Relaxed structures from a DFT study of Sn on P's site in InAlP2 (P-4m2)

They can include metastable forms and reference structures, such as a clean host or a free molecule. Learned potentials proposed many of the starting structures, and made any amorphous part.

A periodic cell (Al12In12P23Sn, charge -1), relaxed in r2SCAN with forces of up to 0.20 eV/Å left:
48
Lattice="-4.0164 -8.0328 -5.6938 4.0164 -8.0328 5.6938 -8.0328 4.0164 5.6938" pbc="T T T"
Al -6.19 -6.02 -2.767
P -2.031 -12.024 -1.611
P -6.068 -8.056 -1.513
P -1.947 -8.049 -1.507
P -6.085 -3.986 -1.512
P -1.953 -3.988 -1.508
In -3.993 -12.058 -0.007
In -8.043 -8.048 0.047
In -4.006 -8.021 -0.026
In -8.079 -3.982 0.031
In -4.013 -4.012 -0.039
P -4.022 -10.039 1.527
P -0.02 -10.032 1.541
P -3.997 -6.006 1.522
P -3.975 -2.012 1.539
P 0.016 -2.018 1.547
Sn 0.005 -14.057 1.601
P -8.03 -6.008 1.557
P 0.004 -6.027 1.562
P -7.947 -1.987 1.578
Al 1.97 -10.068 2.822
Al -6.021 -10.049 2.837
Al -2.022 -10.045 2.833
Al -10.046 -5.999 2.837
Al -5.996 -6.005 2.815
Al -2.004 -6.024 2.842
Al -5.956 -2.005 2.85
Al -1.98 -2.005 2.841
Al 1.993 -6.035 2.861
Al -9.878 -2 2.946
P -6.01 -12.083 4.087
P 1.972 -8.072 4.083
P -5.995 -8.005 4.074
P -2.015 -8.036 4.128
P -6.002 -4.014 4.14
P -2.001 -4.016 4.138
P -6.012 -0.005 4.152
In -8.032 -7.97 5.594
In -4.029 -8.043 5.682
In 0.011 -8.042 5.676
In -7.993 -4.023 5.73
In -4 -4.023 5.699
In -8.002 0.005 5.735
P -4.053 -6.039 7.235
P -0.08 -6.042 7.223
P -4.032 -2.028 7.27
Al -2.047 -6.048 8.517
In -4.031 -4.083 11.293

A periodic cell (Al12In12P23Sn, charge +1), relaxed in r2SCAN:
48
Lattice="-4.0164 -8.0328 -5.6938 4.0164 -8.0328 5.6938 -8.0328 4.0164 5.6938" pbc="T T T"
Sn -4.008 -6.021 -3.903
Al -6.3 -6.01 -2.695
P -2.107 -12.045 -1.671
P -1.947 -8.056 -1.467
P -6.075 -8.041 -1.483
P -6.093 -3.99 -1.472
P -1.959 -3.973 -1.462
In -4.015 -8.007 -0.003
In -4.025 -4.01 0.01
In -8.055 -8.041 0.07
In -8.071 -3.984 0.085
P -0.018 -10.258 1.547
P -3.997 -10.049 1.496
P -4.001 -6.014 1.541
P -0.02 -6.031 1.512
P -8.021 -6.013 1.584
P -7.923 -1.979 1.596
P -3.99 -2.001 1.562
P 0.01 -1.803 1.55
Al -5.987 -10.057 2.78
Al -10.023 -5.952 2.835
Al -5.99 -6.006 2.829
Al -2.004 -6.026 2.836
Al -2.048 -10.088 2.85
Al -5.956 -2.005 2.895
Al -2.009 -1.961 2.854
Al -9.76 -1.991 3.041
P 1.897 -8.064 4.03
P -5.954 -12.052 4.078
P -5.936 -8.052 4.063
P -2.001 -8.053 4.1
P -1.993 -4.003 4.101
P -5.998 -4.033 4.159
P -6.007 0.017 4.17
In -8.048 -8.046 5.364
In -0.024 -8.056 5.694
In -3.983 -8.047 5.694
In -7.977 -4.115 5.74
In -3.98 -4.021 5.68
In -0.016 -4.028 5.679
In -7.986 0.091 5.745
P -4.035 -6.034 7.226
P -0.095 -6.036 7.211
P -4.02 -2.036 7.26
Al -6.022 -6.1 8.508
Al -2.05 -6.049 8.522
Al -6.062 -2.03 8.472
In -4.048 -3.979 11.076

A periodic cell (Al12In12P23Sn, charge +1, atomic moments summing to 1.1 μB), relaxed in r2SCAN with forces of up to 0.18 eV/Å left:
48
Lattice="-4.0164 -8.0328 -5.6938 4.0164 -8.0328 5.6938 -8.0328 4.0164 5.6938" pbc="T T T"
Al -6.331 -6.019 -2.667
P -2.076 -12.034 -1.65
P -1.946 -8.07 -1.468
P -6.036 -8.047 -1.524
P -6.046 -3.989 -1.515
P -1.948 -3.969 -1.469
In -4 -8.016 0.011
In -4 -4.018 0.012
In -8.069 -3.999 0.051
P -4.011 -10.046 1.522
P -4.007 -6.017 1.549
P -0.006 -6.026 1.537
P -4.002 -2.004 1.549
P -0.004 -10.113 1.555
P -8.022 -6.018 1.559
P -7.98 -1.989 1.575
P 0.013 -1.94 1.559
Sn 0.058 -14.058 1.658
Al -6.01 -10.047 2.807
Al -2.028 -10.046 2.83
Al -10.026 -5.977 2.834
Al -6.005 -6.012 2.833
Al -2.002 -6.025 2.84
Al -2.007 -2.002 2.835
Al -5.977 -2.012 2.866
Al -9.797 -1.999 3.086
P 1.933 -8.062 4.046
P -5.986 -12.056 4.093
P -5.983 -8.038 4.088
P -2.013 -8.042 4.117
P -6.009 -4.023 4.141
P -2.002 -4.011 4.115
P -6.007 0.004 4.141
In -8.072 -7.946 5.479
In -0.008 -8.061 5.671
In -4.008 -8.036 5.685
In -7.971 -4.058 5.741
In -3.995 -4.02 5.673
In -0.003 -4.006 5.669
In -7.973 0.041 5.744
In -4.039 -0.008 5.735
P -4.032 -6.029 7.219
P -0.075 -6.032 7.194
P -4.015 -2.028 7.243
Al -6.019 -6.072 8.51
Al -2.048 -6.041 8.52
Al -6.039 -2.018 8.497
In -4.066 -4.1 11.18

A periodic cell (Al12In12P23Sn, charge +3), relaxed in r2SCAN with forces of up to 0.16 eV/Å left:
48
Lattice="-4.0164 -8.0328 -5.6938 4.0164 -8.0328 5.6938 -8.0328 4.0164 5.6938" pbc="T T T"
Sn -4.205 -6.072 -3.422
Al -6.872 -6.007 -2.624
P -5.863 -7.911 -1.746
P -5.923 -4.1 -1.688
P -2.051 -12.064 -1.628
P -1.863 -8.111 -1.428
P -1.871 -3.969 -1.435
In -8.029 -8.019 0.013
In -3.923 -8.006 0.029
In -3.936 -4.046 0.039
In -8.062 -4.016 0.059
P -4.039 -10.047 1.495
P -7.966 -6.029 1.545
P 0.035 -6.028 1.538
P -4.013 -1.998 1.507
P 0.02 -10.179 1.597
P -4.001 -6.034 1.556
P -7.985 -1.988 1.552
P 0.078 -1.879 1.591
Al -2.046 -10.054 2.77
Al -6.011 -10.035 2.805
Al -1.979 -6.03 2.816
Al -5.975 -2.019 2.845
Al -2.001 -1.994 2.758
Al -9.951 -5.992 2.865
Al -5.985 -6.029 2.864
Al -9.715 -2.023 3.168
P -2.005 -3.985 4.049
P -5.992 -12.028 4.116
P -6.009 -8.07 4.13
P -2.044 -8.066 4.071
P 1.954 -8.026 4.067
P -5.992 -4.023 4.123
P -5.961 0.023 4.099
In -8.082 -7.992 5.536
In -0.051 -8.085 5.611
In -3.977 -4.013 5.631
In -0.033 -3.956 5.6
In -4.006 -8.023 5.679
In -7.888 -4.096 5.778
In -7.883 0.069 5.766
P -0.31 -6.011 7.06
P -4.103 -6.006 7.189
P -3.971 -2.017 7.186
Al -2.172 -6.013 8.5
Al -5.998 -2.009 8.474
Al -6.002 -6.072 8.555
In -4.072 -4.054 11.226

A periodic cell (Al12In12P23Sn, charge +3, atomic moments summing to 1.1 μB), relaxed in r2SCAN:
48
Lattice="-4.0164 -8.0328 -5.6938 4.0164 -8.0328 5.6938 -8.0328 4.0164 5.6938" pbc="T T T"
Sn -3.995 -6.186 -3.8
Al -6.465 -5.989 -2.632
P -2.098 -12.057 -1.626
P -1.984 -8.061 -1.502
P -6.028 -8.028 -1.548
P -6.046 -3.985 -1.515
P -1.981 -3.98 -1.501
In -4.019 -8.003 0.032
In -4.016 -4.032 0.033
In -8.052 -4.017 0.071
P -4.025 -10.04 1.51
P -0.015 -6.011 1.542
P -7.904 -1.985 1.542
P -3.993 -2.005 1.534
P -0.034 -10.162 1.576
P -8.007 -6.026 1.57
P -4.011 -6.021 1.561
P 0.012 -1.881 1.571
Al -6.014 -10.046 2.792
Al -2.073 -10.045 2.843
Al -10.003 -5.994 2.826
Al -6.001 -6.015 2.846
Al -2.012 -6.015 2.845
Al -2.029 -1.991 2.832
Al -5.94 -2.016 2.878
Al -9.591 -1.998 3.117
P -5.939 -12.05 4.082
P -5.961 -8.064 4.107
P 1.92 -8.052 4.05
P -2.007 -8.035 4.101
P -6.016 -4.029 4.147
P -2.016 -3.995 4.099
P -6 0.013 4.132
In -8.056 -7.84 5.4
In -0.031 -8.07 5.67
In -3.976 -8.013 5.687
In -7.964 -4.05 5.744
In -3.996 -4.014 5.675
In -0.047 -3.988 5.668
In -7.965 0.046 5.721
In -4.047 -0.002 5.741
P -4.038 -6.018 7.219
P -0.109 -6.026 7.16
P -4.011 -2.024 7.237
Al -6.014 -6.07 8.495
Al -2.058 -6.043 8.508
Al -6.031 -2.018 8.476
In -4.027 -4.17 11.069

A periodic cell (Al12In12P23Sn, atomic moments summing to 0.6 μB), relaxed in r2SCAN with forces of up to 0.13 eV/Å left:
48
Lattice="-4.0164 -8.0328 -5.6938 4.0164 -8.0328 5.6938 -8.0328 4.0164 5.6938" pbc="T T T"
Al -6.235 -6.017 -2.73
P -2.058 -12.036 -1.634
P -1.938 -8.051 -1.488
P -6.064 -8.05 -1.498
P -6.081 -3.986 -1.497
P -1.951 -3.979 -1.484
In -4.003 -8.012 -0.016
In -4.013 -4.011 -0.016
In -8.042 -8.045 0.057
In -8.063 -3.983 0.057
P -0.009 -10.125 1.545
P -4.005 -10.041 1.515
P -3.992 -6.01 1.533
P 0 -6.027 1.537
P -3.974 -2.007 1.549
P -8.018 -6.011 1.569
P -7.931 -1.984 1.588
P 0.024 -1.926 1.553
Sn 0.013 -14.055 1.683
Al -2.027 -10.061 2.841
Al -5.999 -10.049 2.81
Al -10.022 -5.978 2.841
Al -5.987 -6.004 2.822
Al -1.998 -6.024 2.84
Al 1.989 -6.039 2.824
Al -1.987 -1.986 2.849
Al -5.948 -2.005 2.87
Al -9.817 -1.993 2.992
P -5.974 -12.064 4.085
P 1.944 -8.065 4.064
P -5.959 -8.025 4.072
P -2.002 -8.041 4.117
P -5.991 -4.022 4.148
P -1.99 -4.011 4.122
P -6.002 0.004 4.16
In -8.03 -8.002 5.488
In -3.999 -8.043 5.691
In -0.001 -8.046 5.688
In -7.975 -4.063 5.736
In -3.983 -4.021 5.691
In 0.01 -4.025 5.686
In -7.986 0.045 5.74
P -4.037 -6.033 7.234
P -0.081 -6.037 7.222
P -4.021 -2.031 7.266
Al -6.034 -6.071 8.516
Al -2.043 -6.047 8.524
In -4.03 -4.044 11.19

A periodic cell (Al12In12P23Sn, charge +2, atomic moments summing to 0.5 μB), relaxed in r2SCAN with forces of up to 0.17 eV/Å left:
48
Lattice="-4.0164 -8.0328 -5.6938 4.0164 -8.0328 5.6938 -8.0328 4.0164 5.6938" pbc="T T T"
Sn -3.979 -6.031 -3.869
Al -6.409 -6.006 -2.629
P -2.11 -12.048 -1.679
P -1.948 -8.076 -1.454
P -6.043 -8.036 -1.519
P -6.055 -3.987 -1.494
P -1.947 -3.961 -1.45
In -4.007 -8.01 0.02
In -4.006 -4.019 0.034
In -8.065 -8.038 0.057
In -8.073 -4 0.078
P -4.002 -10.052 1.502
P -0.015 -6.029 1.51
P -0.006 -10.242 1.56
P -8.015 -6.018 1.57
P -4.007 -6.021 1.554
P -7.962 -1.984 1.58
P -4.008 -1.998 1.555
P 0.01 -1.817 1.559
Al -5.992 -10.051 2.78
Al -2.044 -10.068 2.834
Al -10.015 -5.961 2.831
Al -5.999 -6.014 2.838
Al -2 -6.026 2.832
Al -2.021 -1.98 2.837
Al -5.972 -2.013 2.887
Al -9.71 -1.996 3.14
P 1.902 -8.059 4.021
P -5.959 -12.044 4.084
P -5.954 -8.059 4.079
P -2.005 -8.05 4.098
P -1.997 -4.004 4.093
P -6.003 0.016 4.145
P -6.009 -4.034 4.15
In -8.073 -8.012 5.375
In -0.023 -8.068 5.674
In -3.985 -8.037 5.685
In -7.964 -4.111 5.747
In -3.984 -4.017 5.663
In -0.019 -4.008 5.661
In -7.96 0.091 5.753
P -4.026 -6.027 7.21
P -0.092 -6.03 7.181
P -4.008 -2.032 7.239
Al -6 -6.092 8.505
Al -2.054 -6.04 8.517
Al -6.051 -2.026 8.457
In -4.065 -4.012 11.087

A periodic cell (Al12In12P23Sn, charge +1), relaxed in r2SCAN with forces of up to 0.17 eV/Å left:
48
Lattice="-4.0164 -8.0328 -5.6938 4.0164 -8.0328 5.6938 -8.0328 4.0164 5.6938" pbc="T T T"
Sn -4.006 -6.132 -3.89
Al -6.294 -6.059 -2.686
P -2.105 -12.086 -1.656
P -6.079 -8.077 -1.452
P -6.082 -4.035 -1.476
P -1.972 -4.015 -1.465
P -1.937 -8.091 -1.44
In -4.01 -8.039 0.017
In -4.027 -4.051 0.024
In -8.059 -4.023 0.091
In 0.034 -3.938 0.053
P -3.996 -10.082 1.513
P -0.027 -6.044 1.518
P -0.019 -10.282 1.557
P -8.023 -6.047 1.597
P -4.008 -6.048 1.563
P -7.916 -2.017 1.604
P -3.986 -2.04 1.573
P 0.011 -1.799 1.572
Al -5.983 -10.093 2.794
Al -2.006 -6.055 2.85
Al 1.961 -6.081 2.787
Al -2.042 -10.119 2.86
Al -10.018 -5.983 2.86
Al -5.998 -6.041 2.853
Al -5.952 -2.042 2.908
Al -2.011 -1.987 2.875
Al -9.754 -2.04 3.047
P 1.889 -8.108 4.027
P -5.937 -12.1 4.077
P -5.942 -8.092 4.083
P -1.996 -8.084 4.113
P -1.99 -4.033 4.116
P -5.998 -4.065 4.178
P -6.01 -0.017 4.181
In -8.054 -8.071 5.398
In -3.979 -8.083 5.702
In -0.018 -8.097 5.704
In -0.013 -4.061 5.695
In -3.978 -4.05 5.695
In -7.971 -4.142 5.765
In -4.048 -0.045 5.785
P -4.033 -6.069 7.231
P -0.088 -6.076 7.216
P -4.021 -2.071 7.281
Al -6.025 -6.139 8.508
Al -2.045 -6.092 8.522
In -4.043 -3.997 11.041

A periodic cell (Al24In24P47Sn, charge -1), relaxed in r2SCAN:
96
Lattice="0 8.0328 11.3876 8.0328 -12.0491 0 8.0328 12.0491 0" pbc="T T T"
In 4.014 -4.011 0.004
In 8.03 -3.975 0.019
In 12.048 -4.012 0.005
In 3.99 0.006 0.008
In 8.03 0.021 0.018
In 12.067 0.006 0.009
In 3.993 4.016 0.006
In 12.066 4.016 0.003
In 8.029 8.002 0.006
P 8.028 -5.961 1.547
Sn 8.032 -10.04 1.598
P 4.013 -2.006 1.558
P 8.028 -1.973 1.569
P 12.046 -2.007 1.56
P 4.093 2.01 1.557
P 8.03 2.017 1.562
P 11.968 2.013 1.557
P 4.011 6.028 1.555
P 8.029 5.997 1.552
P 12.047 6.029 1.554
P 8.03 9.976 1.554
Al 6.026 -6.013 2.849
Al 10.029 -6.012 2.848
Al 6.021 6.021 2.848
Al 10.035 6.019 2.848
Al 6.018 -1.995 2.862
Al 10.038 -1.995 2.86
Al 6.054 2.009 2.86
Al 10.005 2.009 2.86
Al 13.892 2.008 2.945
Al 6.026 10.037 2.853
Al 10.032 10.038 2.854
Al 2.168 2.011 2.95
P 6.029 4.019 4.15
P 6.019 8.025 4.149
P 10.039 8.024 4.149
P 6.02 -4.005 4.154
P 10.042 -4.004 4.153
P 2.06 -0.032 4.197
P 6.027 0.005 4.169
P 10.038 0.006 4.167
P 14.007 -0.034 4.194
P 10.028 4.019 4.151
P 2.052 4.059 4.183
P 14.009 4.054 4.182
In 8.03 -8.042 5.668
In 8.031 -4.022 5.705
In 8.033 -0.001 5.721
In 12.031 -0.025 5.745
In 8.028 4.033 5.707
In 4.037 4.051 5.716
In 12.023 4.05 5.716
In 4.016 8.035 5.706
In 8.029 8.042 5.699
In 12.043 8.035 5.705
In 8.032 12.059 5.677
In 4.037 -0.027 5.75
P 8.027 -6.043 7.239
P 4.007 2.028 7.236
P 12.051 2.028 7.236
P 8.027 10.05 7.247
P 8.029 14.058 7.241
P 8.03 -2.015 7.258
P 8.031 2.025 7.252
P 4.04 6.032 7.261
P 8.03 6.039 7.26
P 12.017 6.034 7.26
P 4.004 10.022 7.278
P 12.053 10.019 7.281
Al 6.003 2.031 8.528
Al 10.054 2.032 8.53
Al 2.016 6.008 8.522
Al 14.037 6.008 8.524
Al 6.02 14.055 8.537
Al 10.037 14.057 8.538
Al 6.025 -2.02 8.566
Al 10.032 -2.019 8.567
Al 6.027 6.044 8.563
Al 10.028 6.046 8.564
Al 6.022 10.041 8.553
Al 10.031 10.043 8.551
P 5.999 0.033 9.787
P 10.062 0.035 9.789
P 2.007 4.009 9.836
P 6.027 4.031 9.842
P 10.036 4.032 9.843
P 14.053 4.007 9.834
P 2.022 7.991 9.801
P 14.037 7.99 9.804
P 6.016 12.052 9.84
P 10.044 12.053 9.839
P 6.025 8.043 9.86
P 10.035 8.045 9.86
In 8.029 0.086 11.316
In 8.029 19.994 11.33
In 8.03 12.039 11.383

A periodic cell (Al24In24P47Sn, atomic moments summing to 0.6 μB), relaxed in r2SCAN:
96
Lattice="0 8.0328 11.3876 8.0328 -12.0491 0 8.0328 12.0491 0" pbc="T T T"
In 4.014 -4.01 0.006
In 8.031 -4.026 0.019
In 12.046 -4.01 0.007
In 4.013 0.005 0.017
In 8.028 0.006 0.02
In 12.042 0.006 0.016
In 4.014 4.018 0.012
In 12.042 4.017 0.009
In 8.028 8.057 0.005
P 8.027 -6.069 1.543
P 8.026 6.033 1.542
P 4.015 -2.004 1.557
P 8.027 -2.01 1.565
P 12.041 -2.004 1.558
P 4.103 2.012 1.558
P 8.029 2.019 1.556
P 11.952 2.014 1.558
P 4.013 6.027 1.552
P 12.04 6.026 1.551
P 8.028 10.085 1.554
Sn 8.031 -10.035 1.669
Al 6.01 -6.037 2.848
Al 10.041 -6.032 2.849
Al 6.023 6.029 2.846
Al 10.028 6.029 2.845
Al 6.018 -2.005 2.861
Al 10.035 -2.005 2.86
Al 6.062 2.011 2.865
Al 9.992 2.011 2.865
Al 6.01 10.06 2.855
Al 10.044 10.063 2.856
Al 2.214 2.019 2.977
Al 13.842 2.007 2.971
P 6.022 -4.022 4.142
P 10.036 -4.02 4.142
P 6.032 4.026 4.147
P 10.023 4.026 4.148
P 6.028 8.038 4.134
P 10.026 8.038 4.133
P 2.056 -0.02 4.206
P 6.028 0.001 4.162
P 10.035 0.001 4.16
P 14.005 -0.026 4.205
P 14.006 4.046 4.195
P 2.056 4.058 4.201
In 8.029 -4.023 5.696
In 4.043 -0.018 5.748
In 8.032 -0.001 5.711
In 12.02 -0.019 5.747
In 8.027 4.032 5.708
In 12.008 4.048 5.723
In 16.061 4.007 5.683
In 4.051 4.052 5.727
In 4.021 8.032 5.686
In 8.027 8.043 5.699
In 12.034 8.031 5.684
In 8.03 12.066 5.692
P 8.025 -6.033 7.241
P 4.007 2.027 7.245
P 12.05 2.027 7.244
P 8.026 10.05 7.245
P 8.029 -2.017 7.25
P 8.029 2.018 7.25
P 4.042 6.042 7.26
P 8.027 6.037 7.256
P 12.011 6.04 7.257
P 4.016 10.017 7.259
P 12.037 10.016 7.259
P 8.028 14.064 7.25
Al 6.008 -2.02 8.526
Al 10.045 -2.018 8.53
Al 6.005 2.036 8.525
Al 10.05 2.038 8.525
Al 2.017 6.009 8.516
Al 14.032 6.005 8.514
Al 10.025 10.041 8.549
Al 6.02 14.062 8.545
Al 10.033 14.065 8.545
Al 6.031 6.04 8.564
Al 10.02 6.042 8.564
Al 6.024 10.04 8.551
P 5.968 0.015 9.776
P 10.09 0.02 9.776
P 2.007 4.023 9.841
P 6.027 4.024 9.848
P 10.034 4.025 9.848
P 14.051 4.021 9.84
P 2.05 8.012 9.792
P 14.005 8.006 9.791
P 6.016 12.054 9.835
P 10.04 12.055 9.834
P 6.029 8.041 9.858
P 10.029 8.042 9.856
In 8.024 -4.065 11.223
In 8.029 0.045 11.207
In 8.028 12.053 11.38

A periodic cell (Al24In24P47Sn, charge +2, atomic moments summing to 0.5 μB), relaxed in r2SCAN:
96
Lattice="0 8.0328 11.3876 8.0328 -12.0491 0 8.0328 12.0491 0" pbc="T T T"
In 4.022 -4.012 0.014
In 8.046 -4.039 0.005
In 12.053 -4.015 0.006
In 4.054 -0.007 0.025
In 8.032 -0.016 0.014
In 12.003 -0.017 0.018
In 4.051 4.03 0.013
In 12.008 4.027 0.017
P 4.154 2.017 1.539
P 8.031 2.014 1.537
P 11.912 2.004 1.536
P 8.04 -6.118 1.577
P 4.028 -2.009 1.564
P 8.04 -2.038 1.565
P 12.041 -2.016 1.56
P 4.031 6.029 1.554
P 8.033 6.05 1.553
P 12.039 6.027 1.556
P 8.028 10.125 1.585
Sn 8.027 -10.032 1.734
Al 5.994 -6.043 2.853
Al 10.081 -6.038 2.862
Al 6.031 -2.018 2.86
Al 10.041 -2.017 2.864
Al 6.091 2.01 2.873
Al 9.97 2.007 2.87
Al 6.032 6.038 2.856
Al 10.031 6.036 2.855
Al 5.99 10.06 2.867
Al 10.071 10.064 2.864
Al 2.319 2.023 2.978
Al 13.744 2 2.966
P 6.031 -4.033 4.137
P 10.044 -4.029 4.144
P 10.026 4.022 4.146
P 6.036 8.044 4.141
P 10.031 8.047 4.138
P 2.04 -0.005 4.197
P 6.043 -0.008 4.154
P 10.03 -0.005 4.156
P 14.021 -0.015 4.199
P 2.049 4.043 4.207
P 6.05 4.027 4.15
P 14.032 4.03 4.181
In 8.034 -4.032 5.687
In 4.063 -0.009 5.734
In 8.037 -0.008 5.713
In 12.01 -0.012 5.739
In 4.076 4.043 5.734
In 8.039 4.028 5.716
In 12.011 4.033 5.713
In 4.027 8.03 5.681
In 8.033 8.039 5.701
In 12.044 8.024 5.673
In 8.031 12.067 5.716
In 8.032 16.056 5.708
P 8.031 -2.028 7.243
P 12.059 2.023 7.245
P 12.026 6.038 7.249
P 4.022 10.016 7.248
P 8.031 10.044 7.243
P 12.034 10.013 7.24
P 8.033 -6.026 7.252
P 4.015 2.015 7.255
P 8.035 2.007 7.257
P 4.044 6.049 7.266
P 8.033 6.032 7.255
P 8.037 14.068 7.26
Al 6.009 -2.022 8.498
Al 10.045 -2.019 8.507
Al 6.017 2.036 8.53
Al 10.056 2.04 8.519
Al 2.022 6.001 8.522
Al 14.037 5.991 8.509
Al 6.028 10.041 8.545
Al 10.028 10.04 8.546
Al 6.027 14.062 8.549
Al 6.043 6.035 8.565
Al 10.025 6.03 8.555
Al 10.038 14.066 8.558
P 5.949 -0.012 9.799
P 10.116 -0.001 9.79
P 10.046 4.013 9.848
P 14.059 4.024 9.845
P 2.078 8.033 9.812
P 6.038 8.04 9.846
P 10.023 8.033 9.841
P 13.976 8.023 9.797
P 6.03 12.054 9.828
P 10.033 12.053 9.83
P 2.014 4.028 9.853
P 6.034 4.014 9.858
In 8.038 0.168 11.132
In 16.054 7.864 11.148
In 8.029 12.067 11.38
In 8.033 16.093 11.385

A periodic cell (Al24In24P47Sn, charge +1), relaxed in r2SCAN:
96
Lattice="0 8.0328 11.3876 8.0328 -12.0491 0 8.0328 12.0491 0" pbc="T T T"
In 8.039 -4.087 0.02
In 4.017 -4.016 0.005
In 12.051 -4.013 0.003
In 4.032 0 0.021
In 8.029 -0.021 0.018
In 12.022 -0.005 0.015
In 4.039 4.017 0.012
In 12.026 4.015 0.011
In 8.03 8.114 0.002
P 8.03 -6.193 1.546
P 8.032 2.015 1.535
P 11.945 2.005 1.548
P 4.019 6.025 1.546
P 12.039 6.022 1.548
P 8.03 6.067 1.532
P 8.035 -2.055 1.558
P 4.017 -2.01 1.555
P 12.041 -2.01 1.554
P 4.12 2.012 1.553
P 8.026 10.202 1.554
Sn 8.033 -10.048 1.754
Al 5.999 -6.064 2.848
Al 10.057 -6.062 2.847
Al 6.028 6.036 2.837
Al 10.027 6.035 2.841
Al 6.023 -2.019 2.852
Al 10.038 -2.019 2.857
Al 6.079 2.008 2.863
Al 9.986 2.005 2.859
Al 6 10.078 2.856
Al 10.054 10.086 2.854
Al 2.266 2.022 3
Al 13.797 2 2.994
P 6.026 -4.039 4.124
P 10.033 -4.041 4.126
P 6.037 -0.01 4.149
P 6.046 4.028 4.137
P 10.022 4.024 4.138
P 6.038 8.046 4.12
P 10.022 8.052 4.117
P 2.058 -0.013 4.217
P 10.028 -0.007 4.152
P 14.004 -0.025 4.221
P 14.008 4.034 4.206
P 2.064 4.051 4.221
In 8.029 -4.033 5.679
In 4.061 -0.02 5.743
In 8.031 -0.007 5.706
In 12.004 -0.017 5.748
In 8.033 4.027 5.705
In 11.998 4.043 5.726
In 4.075 4.052 5.732
In 4.025 8.02 5.661
In 8.03 8.04 5.691
In 12.033 8.022 5.66
In 8.033 12.061 5.707
In 8.031 16.054 5.695
P 8.031 -6.03 7.238
P 8.029 -2.028 7.237
P 4.013 2.02 7.249
P 8.034 2.011 7.249
P 12.053 2.024 7.248
P 8.03 6.034 7.249
P 4.029 10.004 7.235
P 8.031 10.04 7.243
P 12.024 10.003 7.234
P 4.053 6.048 7.261
P 12.006 6.043 7.251
P 8.033 14.063 7.255
Al 5.995 -2.029 8.486
Al 10.059 -2.026 8.491
Al 6.013 2.034 8.522
Al 10.052 2.037 8.521
Al 2.022 6.004 8.506
Al 14.031 5.995 8.495
Al 6.029 10.034 8.542
Al 10.025 10.036 8.546
Al 6.027 14.062 8.548
Al 6.043 6.035 8.567
Al 10.016 6.034 8.562
Al 10.037 14.065 8.551
P 5.943 -0.011 9.764
P 10.123 -0.004 9.763
P 2.008 4.031 9.843
P 14.057 4.029 9.839
P 2.082 8.023 9.777
P 13.972 8.011 9.767
P 6.026 12.048 9.826
P 10.038 12.05 9.83
P 6.034 4.011 9.854
P 10.037 4.013 9.852
P 6.032 8.039 9.853
P 10.023 8.035 9.85
In 8.02 -4.022 11.117
In 8.036 0.003 11.109
In 8.03 12.071 11.375

A periodic cell (Al12In12P23Sn, charge +3, net moment 2 μB), relaxed in HSE06:
48
Lattice="-4.0164 -8.0328 -5.6938 4.0164 -8.0328 5.6938 -8.0328 4.0164 5.6938" pbc="T T T"
Sn -3.999 -6.211 -3.774
Al -6.494 -5.991 -2.608
P -2.105 -12.052 -1.625
P -1.996 -8.06 -1.503
P -6.023 -8.031 -1.543
P -6.041 -3.98 -1.511
P -1.99 -3.98 -1.5
In -4.024 -8.001 0.034
In -4.019 -4.04 0.033
In -8.045 -4.021 0.07
P -4.032 -10.031 1.514
P -0.01 -6.011 1.537
P -7.896 -1.981 1.528
P -3.994 -2.015 1.527
P -0.031 -10.172 1.575
P -8.003 -6.035 1.56
P -4.007 -6.023 1.559
P 0.005 -1.861 1.573
Al -6.024 -10.046 2.794
Al -2.075 -10.043 2.841
Al -10.002 -5.991 2.816
Al -5.998 -6.008 2.845
Al -2.009 -6.019 2.847
Al -2.036 -1.996 2.838
Al -5.938 -2.014 2.877
Al -9.564 -1.996 3.128
P -5.925 -12.053 4.082
P -5.946 -8.059 4.105
P 1.909 -8.055 4.052
P -2.007 -8.038 4.11
P -2.011 -4.002 4.109
P -6.007 0.009 4.144
P -6.024 -4.024 4.154
In -8.049 -7.804 5.37
In -0.033 -8.074 5.675
In -3.973 -8.002 5.69
In -7.974 -4.05 5.743
In -3.999 -4.01 5.667
In -0.046 -3.98 5.675
In -4.043 -0.007 5.734
In -7.974 0.053 5.727
P -4.029 -6.007 7.211
P -0.11 -6.024 7.153
P -4.013 -2.026 7.224
Al -6.007 -6.07 8.489
Al -2.054 -6.05 8.51
Al -6.023 -2.018 8.478
In -4.024 -4.197 11.045

A periodic cell (Al12In12P23Sn, charge +2, net moment 1 μB), relaxed in HSE06 with forces of up to 0.12 eV/Å left:
48
Lattice="-4.0164 -8.0328 -5.6938 4.0164 -8.0328 5.6938 -8.0328 4.0164 5.6938" pbc="T T T"
Sn -3.963 -6.043 -3.872
Al -6.449 -6.009 -2.671
P -2.129 -12.041 -1.677
P -6.01 -8.021 -1.541
P -6.04 -4.008 -1.513
P -1.921 -8.079 -1.437
P -1.931 -3.966 -1.433
In -8.04 -8.034 0.035
In -3.989 -8.003 0.014
In -3.998 -4.025 0.028
In -8.054 -3.999 0.077
P -4.012 -10.04 1.503
P -0.013 -6.029 1.52
P -4.004 -2.008 1.548
P -0.012 -10.253 1.568
P -8.004 -6.024 1.56
P -4.002 -6.021 1.552
P -7.937 -1.984 1.575
P 0.018 -1.808 1.564
Al -2.052 -10.07 2.836
Al -6.003 -10.049 2.789
Al -10.004 -5.951 2.829
Al -5.993 -6.011 2.842
Al -2.001 -6.027 2.845
Al -2.019 -1.98 2.834
Al -5.965 -2.01 2.889
Al -9.715 -2.001 3.119
P 1.883 -8.06 4.023
P -5.957 -12.04 4.1
P -5.958 -8.06 4.096
P -2.015 -8.056 4.109
P -2.001 -3.999 4.102
P -6.007 -4.033 4.159
P -5.998 0.02 4.158
In -8.094 -7.938 5.358
In -0.037 -8.073 5.68
In -3.989 -8.036 5.7
In -3.988 -4.017 5.665
In -0.031 -3.995 5.668
In -7.953 -4.109 5.765
In -7.953 0.086 5.764
P -4.044 -6.02 7.211
P -0.137 -6.028 7.163
P -4.004 -2.027 7.227
Al -6.01 -6.105 8.513
Al -2.074 -6.04 8.522
Al -6.04 -2.022 8.459
In -4.083 -4.087 11.068
